| crystal | system | theory | remark | result |
|---|---|---|---|---|
| hydroxylated β-Ga2O3(010), with 5.8 terminal OH and 5.8 bridging OH per nm² | O atom (in C2H6GaO; bonded to C and Ga, and to Ga of the surface; accepting an H bond from O) of the adsorbed product of the step O-GaMe2* + N2O → O-GaMe(OMe)* + N2 (earlier: GaMe3 binds at O-H and loses Me as CH4), coverage 0.73 per nm² | r²SCAN ΔSCF on r²SCAN+rVV10 geometries | not checked against measurements; the product may have lower forms | chemical shift ΔE$_b$ of the oxygen 1s binding energy relative to oxygen bonded to nitrogen in N$_2$O vapour -4.71 eV; initial-state contribution to the oxygen 1s chemical shift from oxygen bonded to nitrogen in N$_2$O vapour -2.09 eV; O 1s core-level shift minus its initial-state part, relative to O bonded to N in gas-phase N$_2$O -2.62 eV |
| clean (111) surface of rhodium | O atom (bonded to C; O-C 1.18 Å; one of 4 alike) of intact adsorbed dicobalt hexacarbonyl tert-butylacetylene, surface coverage 1.01 nm⁻² | RPBE ΔSCF on r²SCAN+rVV10 geometries | not checked against measurements; partly dissociated, with a bond stretched by over 18%; at best metastable, as a reacted form is lower | ΔE$_B$(O 1s) + Φ(adsorbate-free surface), relative to gaseous Co2(CO)6(HC≡CtBu), O bonded to C -3.45 eV |
| orthorhombic Hf0.5Zr0.5O2 between TiN(111) electrodes with 5.6 more O per nm² | O atom (bonded to 2 Hf at 1.99 to 2.21 Å and 2 Zr at 2.12 to 2.65 Å; 2.7 Å from the defect's centre; 4.0 Å into the orthorhombic Hf0.5Zr0.5O2 from the electrode's outer plane that the polarization points towards) at H on O's site (1.9 Å into the orthorhombic Hf0.5Zr0.5O2 from the electrode's outer plane that the polarization points towards) in a stack | LAK ΔSCF on r²SCAN geometries | atoms' shifts narrowly missed their lab check; one small model of the interface; the oxide has a head-to-head domain wall; the shift's zero is unsure by a few tenths of an eV | O 1s binding-energy shift relative to the defect-free orthorhombic Hf$_{0.5}$Zr$_{0.5}$O$_2$ mean line, 3–5.5 Å from the metal interface -0.51 eV |
| amorphous InGaZnO$_4$ generated with a cooling rate of 3 K/ps | O atom (neighbours Ga at 1.85 Å (which has 4 O), Ga at 1.90 Å (3 O), In at 2.16 Å (5 O); 2.93 Å from the defect) at an O vacancy (charge 0; the missing O was bonded to 1 In, 1 Ga and 1 Zn; nearest metals Ga at 1.6 Å, Zn at 1.6 Å, In at 1.9 Å, Ga at 3.5 Å and Ga at 3.6 Å) | LAK ΔSCF on r²SCAN geometries | not checked against measurements; a learned potential made the glass | E$_B$(O 1s) − ⟨E$_B$(O 1s, defect-free film)⟩ 0.29 eV |
| amorphous In-Ga oxide (In:Ga = 1:2) | O atom (neighbours Ga at 1.88 Å (which has 3 O), Ga at 1.88 Å (4 O), Ga at 1.92 Å (4 O); 2.52 Å from the defect) at an O vacancy holding one H (charge -1; as H on metal; the missing O was bonded to 3 Ga; nearest metals Ga at 1.6 Å, Ga at 2.1 Å, Ga at 2.9 Å, In at 3.1 Å and In at 3.4 Å) | HSE06 ΔSCF on r²SCAN geometries | not checked against measurements; a learned potential made the glass; metals trap two of the electrons, and in HSE06 such forms are almost never as stable as charge +1; includes a lasting rearrangement of the glass; without the cell's charged background, about 0.2 eV higher per unit of positive charge | E$_B$(O 1s) − ⟨E$_B$(O 1s, defect-free film)⟩ 0.53 eV |
| monoclinic HfO2(001) between Ti3AlC(001) electrodes | O atom (bonded to 3 Hf at 2.00 to 2.14 Å; 2.7 Å from the defect's centre; 4.3 Å into the monoclinic HfO2(001) from the electrode's outer plane) at Mg on Hf's site (2.9 Å into the monoclinic HfO2(001) from the electrode's outer plane) in a stack | LAK ΔSCF on r²SCAN geometries | atoms' shifts narrowly missed their lab check; one small model of the interface; the stack's own moments are left out; the shift's zero is unsure by a few tenths of an eV | O 1s core-level binding-energy shift ΔE$_B$ from the mean peak position 3 to 5.5 Å from the metal in monoclinic HfO$_2$(001) with the defect absent -0.43 eV |
| a-Ga-Zn-O (cation ratio Ga:Zn = 1:1) | O atom (neighbours Ga at 1.86 Å (which has 4 O), Ga at 1.86 Å (5 O), Zn at 2.21 Å (4 O), Zn at 2.27 Å (5 O); 2.61 Å from the defect) at an O vacancy (charge +2; the missing O was bonded to 2 Ga and 1 Zn; nearest metals Zn at 1.5 Å, Ga at 2.1 Å, Ga at 2.9 Å, Zn at 3.1 Å and Ga at 3.3 Å) | HSE06 ΔSCF on r²SCAN geometries | not checked against measurements; a learned potential made the glass; includes a lasting rearrangement of the glass; without the cell's charged background, about 0.2 eV higher per unit of positive charge | E$_B$(O 1s) − ⟨E$_B$(O 1s, defect-free film)⟩ 0.17 eV |
| hydroxylated anatase TiO2(001), with 4.7 terminal OH per nm² | O atom (bonded to H and C, and to Ti of the surface) of intact adsorbed EtOH, coverage 0.78 per nm² | r²SCAN ΔSCF on r²SCAN+rVV10 geometries | not checked against measurements; the real surface's full reconstruction is left out | O 1s core-level shift relative to O bonded to H and C in gaseous EtOH 0.44 eV; initial-state part of the O 1s shift (relative to O bonded to H and C in gaseous EtOH) 2.38 eV; final-state (screening) part of the O 1s shift (relative to O bonded to H and C in gaseous EtOH) -1.94 eV |
| amorphous oxide with a metal composition of In:Ga:Zn = 1:2:1 | O atom (neighbours Ga at 1.85 Å (which has 4 O), Ga at 2.08 Å (5 O), In at 2.12 Å (5 O); 2.16 Å from the defect) at an O vacancy (charge +2; the missing O was bonded to 1 In and 3 Ga; nearest metals In at 2.0 Å, Ga at 2.3 Å, Ga at 2.3 Å, Ga at 2.6 Å and Ga at 3.4 Å) | r²SCAN ΔSCF | not checked against measurements; a learned potential made the glass; includes a lasting rearrangement of the glass; without the cell's charged background, about 0.2 eV higher per unit of positive charge | E$_B$(O 1s) − ⟨E$_B$(O 1s, defect-free film)⟩ 0.45 eV |
| α-cristobalite SiO$_2$(101) with 4.9 Q³ silanols/nm² | O atom (in C3H9O4Si; bonded to 2 O) of the adsorbed product of the step O-SiHMe(OEt)* + O3 → O-SiH(OEt)(OOOMe)* (earlier: SiHMe(OEt)2 binds at O-H and loses OEt as EtOH), surface coverage 0.61 nm⁻² | HSE06 ΔSCF on r²SCAN+rVV10 geometries | not checked against measurements; the product may have lower forms; less sure, as electrons probably drifted into a level that the hole pulls down | O 1s core-level shift relative to O bonded to 2 O in gas-phase O$_3$ -6.80 eV |
| bare In0.5Ga0.5As(110) | O atom (bonded to C, and to Ga of the surface) of intact adsorbed acetic acid, coverage 0.69 per nm² | PBEsol ΔSCF on r²SCAN+rVV10 geometries | not checked against measurements; the alloy is an ordered stand-in; less sure, as electrons probably drifted into a level that the hole pulls down | chemical shift ΔE$_b$ of the oxygen 1s binding energy relative to oxygen bonded to carbon in AcOH vapour -0.59 eV |
| SiO2 on Si(001) | O atom (bonded to 2 Si at 1.60 to 1.66 Å with an angle of 136°; 3.3 Å from the defect's centre; 0.6 Å into the Si from the interface) at a Si dangling bond (backed by three Si, a model of the Pb1 centre) with P in place of the Si (charge 0; 0.6 Å into the Si from the interface) in a stack | PBEsol ΔSCF on HSE06 geometries | atoms' shifts narrowly missed their lab check; one small model of the interface; includes this model's interface dipole | ΔBE(O 1s) vs. the interior mean of defect-free amorphous SiO$_2$ -1.44 eV; initial-state O 1s CLS vs. the mean line of the defect-free a-SiO$_2$ interior -0.12 eV; screening contribution to the O 1s binding-energy shift with respect to the average inside the a-SiO$_2$ without the defect -1.32 eV |
| monoclinic HfO2(010) between Mo(110) electrodes | O atom (bonded to 2 Hf at 2.08 to 2.10 Å and 2 Mo at 2.15 to 2.23 Å; 2.9 Å from the defect's centre; 1.8 Å into the monoclinic HfO2(010) from the electrode's outer plane) at N on O's site (1.4 Å outside the electrode's outer plane) in a stack | PBEsol ΔSCF on r²SCAN geometries | atoms' shifts narrowly missed their lab check; one small model of the interface; the shift's zero is unsure by a few tenths of an eV | O 1s core-level binding-energy shift ΔE$_B$ from the mean peak position 3 to 5.5 Å from the metal in monoclinic HfO$_2$(010) with the defect absent -0.14 eV; O 1s core-level shift in the initial-state approximation, referenced to the average over sites 3–5.5 Å from the metal in defect-free m-HfO$_2$(010) 0.48 eV; final-state term of ΔE$_B$(O 1s) relative to the mean E$_B$ at 3–5.5 Å from the metal in defect-free monoclinic HfO$_2$(010) -0.62 eV |
| adsorbate-free 4H-SiC(11$\bar{2}$0) surface | O atom (in C2H3O2; bonded to C, and to Si of the surface; one of 2 alike) of reacted acetic acid (split into C2H3O2 (on C and Si) and H (on C)), surface coverage 0.93 nm⁻² | r²SCAN ΔSCF on r²SCAN+rVV10 geometries | not checked against measurements; other products may be lower | chemical shift ΔE$_b$ of the oxygen 1s binding energy relative to oxygen bonded to carbon in AcOH vapour -1.59 eV; initial-state contribution to the oxygen 1s chemical shift from oxygen bonded to carbon in AcOH vapour 0.77 eV; O 1s core-level shift minus its initial-state part, relative to O bonded to C in gas-phase AcOH -2.36 eV |
| bare Pt(111) | O atom (bonded to H and C) of intact adsorbed acetic acid, coverage 0.94 per nm² | RPBE ΔSCF on r²SCAN+rVV10 geometries | not checked against measurements | O 1s CLS with the bare substrate's work function added, vs. gaseous AcOH (O site bonded to H and C) -1.53 eV |
| amorphous SiO$_2$ sandwiched between W(110) electrodes with 1.8 additional O atoms/nm² | O atom (bonded to 2 Si at 1.61 to 1.67 Å with an angle of 126°; 2.4 Å from the defect's centre; 3.4 Å into the amorphous SiO2 from the electrode's outer plane) at an O vacancy (1.7 Å into the amorphous SiO2 from the electrode's outer plane) in a stack | PBEsol ΔSCF on r²SCAN geometries | atoms' shifts narrowly missed their lab check; one small model of the interface; the stack has a lower, rebuilt form; the shift's zero is unsure by a few tenths of an eV | O 1s CLS vs. the mean BE 3–5.5 Å from the metal in defect-free a-SiO$_2$ -0.70 eV; O 1s ΔBE, initial-state part (ref. mean line 3–5.5 Å from the metal in defect-free a-SiO$_2$) -0.13 eV; O 1s ΔBE, final-state part (ref. mean line 3–5.5 Å from the metal in defect-free a-SiO$_2$) -0.57 eV |
| a-HfO$_2$-coated a-InGaZn$_4$O$_7$ | O atom (bonded to 1 H at 0.97 Å and 2 Hf at 2.24 to 2.31 Å; bonded to the added H; 0.3 Å into the amorphous HfO2 from the interface) at an O vacancy with added 2 H (charge +4; 0.5 Å into the amorphous InGaZn4O7 from the interface) in a stack | r²SCAN ΔSCF on HSE06 geometries | atoms' shifts narrowly missed their lab check; one small model of the interface; includes a wider rearrangement of the stack; an unsure alignment; atoms move off their sites; the passivant doesn't stay bonded at the defect; the defect has rebonded away from its first site | ΔBE(O 1s) vs. the interior mean of defect-free amorphous HfO$_2$ 2.40 eV |
| amorphous Al2O3 on amorphous SiO2 | O atom (bonded to 1 H at 0.96 Å, 1 Si at 1.71 Å and 1 Al at 1.83 Å; bonded to the added H; 0.4 Å into the amorphous Al2O3 from the interface) at an O vacancy with added 2 H (charge +2; 0.4 Å into the amorphous Al2O3 from the interface) in a stack | HSE06 ΔSCF | atoms' shifts narrowly missed their lab check; one small model of the interface; includes a wider rearrangement of the stack | ΔBE(O 1s) vs. the interior mean of defect-free amorphous Al$_2$O$_3$ 3.34 eV |
| amorphous ZrO2 on amorphous Al2O3 | O atom (bonded to 3 Zr at 1.96 to 2.27 Å; 1.7 Å from the defect's centre; 0.5 Å into the amorphous ZrO2 from the interface) at an O vacancy (charge +2; 0.9 Å into the amorphous Al2O3 from the interface) in a stack | PBEsol ΔSCF on HSE06 geometries | atoms' shifts narrowly missed their lab check; one small model of the interface; includes a wider rearrangement of the stack; atoms move off their sites | ΔBE(O 1s) vs. the interior mean of defect-free amorphous ZrO$_2$ 0.33 eV; initial-state O 1s CLS vs. the mean line of the defect-free a-ZrO$_2$ interior 0.24 eV; screening contribution to the O 1s binding-energy shift with respect to the average inside the a-ZrO$_2$ without the defect 0.09 eV |
| a-SiO$_2$-coated a-InGaZnO$_4$ | O atom (bonded to 1 Ga at 1.97 Å and 2 In at 2.10 to 2.11 Å; 2.4 Å from the defect's centre; 1.4 Å into the amorphous InGaZnO4 from the interface) at an O vacancy (charge +2; 2.2 Å into the amorphous InGaZnO4 from the interface) in a stack | HSE06 ΔSCF | atoms' shifts narrowly missed their lab check; one small model of the interface; includes a wider rearrangement of the stack; an unsure alignment; the defect has rebonded away from its first site | ΔBE(O 1s) vs. the interior mean of defect-free amorphous InGaZnO$_4$ 0.43 eV |
| HfO$_2$($\bar{1}$11) (monoclinic, hydroxylated, 2.3 terminal OH nm⁻² + 2.3 bridging OH nm⁻²) | O atom (bonded to S; accepting an H bond from O) of intact adsorbed SOCl2, surface coverage 0.76 nm⁻² | HSE06 ΔSCF on r²SCAN+rVV10 geometries | not checked against measurements; partly dissociated, with a bond stretched by over 18%; at best metastable, as a reacted form is lower | chemical shift ΔE$_b$ of the oxygen 1s binding energy relative to oxygen bonded to sulfur in SOCl$_2$ vapour -2.29 eV |
| a-Al$_2$O$_3$-coated a-InGa$_3$Zn$_2$O$_8$ | O atom (bonded to 1 H at 0.98 Å, 1 Ga at 1.91 Å and 1 Zn at 2.04 Å; bonded to the added H; 1.6 Å into the amorphous InGa3Zn2O8 from the interface) at Sn on Ga's site with added H (charge 0; 1.1 Å into the amorphous InGa3Zn2O8 from the interface) in a stack | PBEsol ΔSCF on HSE06 geometries | atoms' shifts narrowly missed their lab check; one small model of the interface | O 1s CLS vs. the same atom with the defect absent 0.76 eV; O 1s chemical shift due to initial-state effects, relative to the same atom in the defect-free system 0.31 eV; core-hole screening contribution to the O 1s shift with respect to the same atom in the absence of the defect 0.45 eV |
| a-Ga-Zn-O (cation ratio Ga:Zn = 5:1) | O atom (neighbours Ga at 1.87 Å (which has 4 O), Ga at 1.89 Å (4 O), Ga at 1.91 Å (4 O)), quenched sample no. 6, free of defects | r²SCAN ΔSCF | not checked against measurements; a learned potential made the glass | E$_B$(O 1s) − ⟨E$_B$(O 1s, defect-free film)⟩ 0.83 eV |
| amorphous oxide with a metal composition of In:Ga:Zn = 2:3:1 | O atom (of a hydroxyl; neighbours Zn at 1.96 Å (which has 4 O), Zn at 2.13 Å (5 O); H at 0.970 Å; 0.97 Å from the defect) at interstitial H (charge -1; as a hydroxyl; nearest metals Zn at 2.3 Å, Zn at 2.4 Å, Ga at 2.5 Å, Ga at 2.6 Å and Zn at 2.7 Å) | LAK ΔSCF on r²SCAN geometries | a learned potential made the glass; metals trap two of the electrons, and in HSE06 such forms are almost never as stable as charge +1; without the cell's charged background, about 0.2 eV higher per unit of positive charge | E$_B$(O 1s) − ⟨E$_B$(O 1s, defect-free film)⟩ 0.40 eV |